Calculated properties

[DFT (PBEsol)] Al3PAsSb [Imm2] (remark: doubtful): electron band mass = 0.33 m_e
[DFT (PBE)] Sr2HgB2O6 [R-3m], (0001)-plane biaxial strain: -3%, cell clamped out of plane: electron band mass = 0.36 m_e